First-principles data

## InGaSe2, sheet
DFT-PBEsol results
remark: doubtful
VBM depth below vacuum: 6.07 eV

## ZnCdBr4, nanosheet, using the CdZnCl4 cell parameters
rSCAN results
VBM depth below vacuum: 7.14 eV

## WMoS4, sheet, -2% biaxial strain in its plane
DFT-PBE results
VBM depth below vacuum: 5.72 eV

## Sn2SSe, sheet
DFT-PBEsol results
VBM depth below vacuum: 4.34 eV

## GaSe, sheet, on the lattice of GaTe
MS2 results
VBM depth below vacuum: 5.84 eV

## TiSn2S6, sheet, -0.75% biaxial strain in its plane
DFT-PBEsol results
VBM depth below vacuum: 6.31 eV

## SnS, sheet
DFT-HSE06 results
VBM depth below vacuum: 4.76 eV

## TiSe2 (titanium(IV) selenide), nanosheet, using the HfSe2 cell parameters
DFT-r2SCAN results
VBM depth below vacuum: 5.74 eV

## Bi2Sb2Te3Se3, nanosheet, under an in-plane biaxial strain of -0.8%
HSE06@PBE results
VBM depth below vacuum: 5.41 eV

## MoW2Se6, nanosheet, using the W2MoS6 cell parameters
SCAN results
VBM depth below vacuum: 5.19 eV

## Sb2OS2 (antimony oxysulfide), nanosheet, uniaxial strain of +2.4% in the sheet plane, transverse to the shortest primitive vector
DFT (LDA) results
VBM depth below vacuum: 5.61 eV

## HfS2 (hafnium(IV) sulfide), nanosheet, uniaxial strain of -2% parallel to the shortest primitive vector
DFT-PBE results
VBM depth below vacuum: 6.29 eV

## Sb2Te3 (diantimony tritelluride), nanosheet
DFT-r2SCAN results
VBM depth below vacuum: 5.04 eV

## BiSbSeTe2, nanosheet, uniaxial strain of +3% in the sheet plane, transverse to the shortest primitive vector
PBE0@PBE results
VBM depth below vacuum: 5.79 eV

## CdSnTe2, nanosheet
vdW-DF-cx results
remark: doubtful
VBM depth below vacuum: 5.13 eV

## Zr2HfS6, nanosheet, uniaxial strain of +3% in the sheet plane, transverse to the shortest primitive vector
HSE06@PBE results
VBM depth below vacuum: 6.90 eV

## WMoO6, sheet, +2% biaxial strain in its plane
DFT-HSE06 results
remark: doubtful
VBM depth below vacuum: 9.45 eV

## Mo2S3Se, nanosheet
HSE06@PBE results
remark: doubtful
VBM depth below vacuum: 6.10 eV

## BiSb3Se3Te3, nanosheet, uniaxial strain of +1% in the sheet plane, transverse to the shortest primitive vector
DFT-r2SCAN results
remark: doubtful
VBM depth below vacuum: 5.66 eV

## Ga2TeSe, nanosheet
PBEsol+D3(BJ) results
remark: doubtful
VBM depth below vacuum: 5.43 eV

## MoS2 (moly disulfide), nanosheet, uniaxial strain of -0.8% in the sheet plane, transverse to the shortest primitive vector
DFT (LDA) results
VBM depth below vacuum: 6.08 eV

## WSSe, nanosheet, under an in-plane biaxial strain of +2%
DFT-r2SCAN results
remark: doubtful
VBM depth below vacuum: 5.84 eV

## Al2SeS, sheet, +3% biaxial strain in its plane
revPBE results
remark: doubtful
VBM depth below vacuum: 5.82 eV

## NaLuAsCl, nanosheet
PBE0@PBE results
remark: doubtful
VBM depth below vacuum: 5.80 eV